Simulation summary

[DFT (r2SCAN)] Ag2AlGaS4 in P3m1, no. 156, 3 + 3 superlattice: mean electron effective mass = 0.43 electron masses
[DFT (PBEsol)] Co2Al2SiGe in P4/nmm, 2 + 2 superlattice: density of states within about 0.4 eV of the Fermi level = 0.527 states/eV per atom
[MGGAC] BaEuZn4Si3Ge in Amm2, no. 38, 1 + 1 superlattice: calculated band gap = 0.00 eV
[HLE17] MgZrCo2Ni2 in P-4m2, no. 115, 2 + 2 superlattice: density of states within about 0.4 eV of the Fermi level = 0.705 states/eV per atom, spin polarisation near the Fermi level = -36.56 %, largest spin moment on one atom = 1.328 μB
[SCAN] Y2AuPb in P21/m (remark: doubtful: it includes the strain energy of another functional's geometry): formation energy = -1.00 eV per atom
[DFT (r2SCAN)] WPt2Pd2 in C2/m, no. 12: density of states within about 0.4 eV of the Fermi level = 0.683 states/eV per atom
[r2SCAN+D3(BJ)] TaSeS in R-3m, no. 166, 4 + 4 superlattice: density = 7.734 g/cm³, mean distance to the nearest neighbour = 2.528 Å, lattice constant a = 3.422 Å, lattice constant c = 74.18 Å, mean distance from S to its 3 nearest neighbours = 2.477 Å, mean distance from Se to its 3 nearest neighbours = 2.581 Å
[DFT (PBEsol)] MnRhCoAl in F-43m: formation energy = -0.47 eV per atom